Formula	Case	Functional	Remark	Result
C/Ti5Si3(0001) adlayer system with atomic C on the mixed Si/Ti termination	lateral cell area: 1.44 nm²	rev-vdW-DF2	not checked against measurements; the surface itself rearranges; the program warned about an electronic state	integral formation energy per adsorbate at 4.2 nm⁻², CH4(g)/H2(g) references 0.04 eV; integral formation energy per adsorbate at 8.3 nm⁻², CH4(g)/H2(g) references 0.86 eV
CHC* on Rh(111)	lateral cell area: 1.01 nm²	optB88-vdW//rev-vdW-DF2	the surface itself rearranges	integral formation energy per adsorbate at 4.0 nm⁻², CH4(g)/H2(g) references 2.62 eV; integral formation energy per adsorbate at 5.0 nm⁻², CH4(g)/H2(g) references 2.72 eV; integral formation energy per adsorbate at 6.0 nm⁻², CH4(g)/H2(g) references 2.80 eV; integral formation energy per adsorbate at 7.0 nm⁻², CH4(g)/H2(g) references 2.90 eV; integral formation energy per adsorbate at 7.9 nm⁻², CH4(g)/H2(g) references 3.10 eV; integral formation energy per adsorbate at 8.9 nm⁻², CH4(g)/H2(g) references 3.27 eV